Formula & Case & Theory & Remark & log10 of the gas-surface reaction rate per available site (s⁻¹) at a reactant partial pressure of 1 Torr and 100 °C & log10 of the gas-surface reaction rate per available site (s⁻¹) at a reactant partial pressure of 1 Torr and 200 °C & log10 of the gas-surface reaction rate per available site (s⁻¹) at a reactant partial pressure of 1 Torr and 300 °C & log10 of the gas-surface reaction rate per available site (s⁻¹) at a reactant partial pressure of 1 Torr and 400 °C \\
\hline
α-cristobalite SiO$_2$(101) surface with 4.9 single silanol groups/nm² & reaction O-Ta(NtBu)(NMe2)2* + NH3 → O-Ta(NtBu)(NH2)(NMe2)* + HNMe2 (co-reactant's ligand exchange; following O-H* + Ta(NtBu)(NMe2)3 → O-Ta(NtBu)(NMe2)2* + HNMe2; the grafted Ta is bonded to one O of the surface), 1.63 nm² supercell & transition-state theory on RPBE//r2SCAN+rVV10 & r2SCAN+rVV10 missed its lab check on barriers; a lower path may exist & -10.6 & -8.0 & -6.3 & -5.0 \\